According to r²SCAN+rVV10, a polar Pca2_1 Hf0.5Zr0.5O2(001) slab between the (110) faces of two molybdenum electrodes shorted together (8 cation planes thick, ordered alloy, bcc Mo strained to fit the film, single domain, polarization counted from cubic fluorite, with Ge in place of all the outermost cations at its top interface, polarized toward the top interface) (remark: not checked against measurements) has an average out-of-plane polar cation–anion displacement in the bulk of 0.29 Å. According to r²SCAN+rVV10, a wurtzite-type Al0.67Sc0.33N(0001) capacitor with Ti-terminated TiN(111) electrodes at zero bias (8 cation planes thick, ordered alloy with zigzag chains of the rarer cation, rock-salt TiN strained to fit the film, single domain, with Al in place of the metal of the electrode's first plane at its top interface, polarized toward the top interface) (remark: not checked against measurements) has an average out-of-plane polar cation–anion displacement in the bulk of 0.50 Å.